Calculated properties

Q: What does r2SCAN+rVV10//rev-vdW-DF2 give for the reaction Ti(N(CH3)2)2Cl2* → Ti(CH3NCH2)(N(CH3)2)Cl2* + H* on Si-terminated C54-TiSi2(111) precovered with 13.9 H per nm² (A = 1.36 nm²) (remark: the same calculation in rev-vdW-DF2 missed its lab check on clean surfaces' barriers; the surface itself rearranges; may include a further rebuilding of the surface)?
A: The activation barrier from the adsorbed reactant is 1.45 eV and the energy of the transition state relative to the gas-phase reactant is 0.76 eV.

Task: estimate the RPBE//rev-vdW-DF2 result for Hf(NH2)Br2(a) → Hf(NH2)Br(a) + Br(a) on HfN(100)-Hf/N.
Answer: activation barrier from the adsorbed reactant 0.19 eV

Task: estimate the optB88-vdW//rev-vdW-DF2 result for the reaction Ir(CH2CHCH2)2* → Ir(CH2CHCH2)* + CH2CHCH2* on Ir(100) (remark: the same calculation in rev-vdW-DF2 missed its lab check; close to its periodic image, so may depend on the cell's size; an earlier saddle may be higher).
Answer: activation barrier from the adsorbed reactant 0.29 eV

Q: What does optB88-vdW//rev-vdW-DF2 give for dissociation of adsorbed HCl into Cl* and H* on Ru(0001) at a Cl precoverage of 6.9 nm⁻² (A = 1.02 nm²) (remark: the same calculation in rev-vdW-DF2 missed its lab check on clean surfaces' barriers; an adsorbed state may be short-lived; the saddle is mainly another motion than the bond's breaking)?
A: The activation barrier from the adsorbed reactant is 0.31 eV.

Task: estimate the RPBE//rev-vdW-DF2 result for the surface reaction SiH2I2_ad → SiH2I_ad + I_ad on Si-terminated NiSi2(111) in the presence of 15.6 coadsorbed Ni per nm² (A = 1.15 nm²) (remark: an adsorbed state may be short-lived; it may split as it lands).
Answer: activation barrier from the adsorbed reactant 0.05 eV

Q: What does r2SCAN+rVV10//rev-vdW-DF2 give for the reaction Mo(cyclo[CCHCHCHCH])* → Mo* + cyclo[CCHCHCHCH]* on Mo/Si-terminated tetragonal MoSi2(110) (remark: the same calculation in rev-vdW-DF2 missed its lab check; DFT didn't follow the whole path)?
A: The activation barrier from the adsorbed reactant is 2.16 eV.

Task: estimate the r2SCAN+rVV10//rev-vdW-DF2 result for the CH2NH2–H bond-breaking step CH3NH2* → CH2NH2* + H* on Al-terminated D023-ZrAl3(110) (remark: the same calculation in rev-vdW-DF2 missed its lab check).
Answer: activation barrier from the adsorbed reactant 1.62 eV and energy of the transition state relative to the gas-phase reactant 0.37 eV

Task: estimate the optB88-vdW//rev-vdW-DF2 result for the surface reaction SiH3CH3_ad → SiH2CH3_ad + H_ad on Si-terminated CoSi2(111) in the presence of 9.9 coadsorbed Cl per nm² (A = 1.12 nm²) (remark: the same calculation in rev-vdW-DF2 missed its lab check on clean surfaces' barriers; the surface itself rearranges; the layer has a lower arrangement that the search missed; the layer rearranges into a higher form than its reference, and a lower one may exist; may include a further rebuilding of the surface).
Answer: activation barrier from the adsorbed reactant 2.51 eV

Q: What does RPBE//rev-vdW-DF2 give for the surface reaction Al(CH2CHCH2)(N(CH3)2)(ads) → Al(CH2CHCH2)(ads) + N(CH3)2(ads) on Ni2Al3(10-11) with Al termination?
A: The activation barrier from the adsorbed reactant is 0.77 eV.

Q: What does r2SCAN+rVV10//rev-vdW-DF2 give for the reaction Al(CH3)* → Al* + CH3* on Al-terminated γ-TiAl(110) precovered with 15.3 Al per nm² (1.37 nm² cell) (remark: the same calculation in rev-vdW-DF2 missed its lab check on clean surfaces' barriers; the slab's lower magnetic state isn't used)?
A: The activation barrier from the adsorbed reactant is 0.68 eV, the reverse activation barrier from the separately adsorbed products is 0.73 eV and the energy of the transition state less that on the clean surface, both relative to the gas is -0.67 eV.

Q: What does rev-vdW-DF2 give for the reaction O2* → 2 O* on Si-terminated ZrSi2(021) (axes c < a < b) (remark: this method missed its lab check; it probably has a faster way to split; the saddle is mainly another motion than the bond's breaking)?
A: The activation barrier from the adsorbed reactant is 0.08 eV and the energy of the transition state relative to the gas-phase reactant is -2.83 eV.

Q: What does r2SCAN+rVV10//rev-vdW-DF2 give for the elementary step IrCl(CO)3* → Ir(CO)3* + Cl* on IrAl(110) (Al/Ir termination, C2H5 precoverage 3.9 nm⁻²) (A = 1.02 nm²) (remark: the same calculation in rev-vdW-DF2 missed its lab check on clean surfaces' barriers; the saddle has no imaginary mode on a rigid slab)?
A: The activation barrier from the adsorbed reactant is 0.35 eV.

Task: estimate the optB88-vdW//rev-vdW-DF2 result for the reaction MoO2(acac)2* → MoO(acac)2* + O* on Mo(110) precovered with 9.1 O per nm² (1.75 nm² cell, acac: acetylacetonate) (remark: the same calculation in rev-vdW-DF2 missed its lab check on clean surfaces' barriers; the saddle is mainly another motion than the bond's breaking).
Answer: activation barrier from the adsorbed reactant 0.41 eV and energy of the transition state relative to the gas-phase reactant -4.64 eV

Task: estimate the RPBE//rev-vdW-DF2 result for CF3C(O)2CC(CF3)O(ads) → CC(CF3)O(ads) + CF3C(O)O(ads) on Rh(100).
Answer: activation barrier from the adsorbed reactant 0.52 eV

Q: What does optB88-vdW//rev-vdW-DF2 give for the reaction Ta(NH3)Cp(CO)* → Ta(NH3)(Cp)* + CO* on N-terminated ε-TaN(10-11) (remark: the same calculation in rev-vdW-DF2 missed its lab check)?
A: The activation barrier from the adsorbed reactant is 0.72 eV.

Q: What does RPBE//rev-vdW-DF2 give for the reaction Ru(EtCp)2* → Ru(cyclo[C(CHCH3)CHCHCHCH])(EtCp)* + H* on Al-terminated RuAl(100) precovered with 1.9 (EtCp) per nm² (A = 1.61 nm²) (remark: the layer has a lower arrangement that the search missed; the layer rearranges into a higher form than its reference, and a lower one may exist; the search may have missed a lower arrangement of the layer; the reactant is unbound in this method, so this means little)?
A: The activation barrier from the adsorbed reactant is 2.62 eV.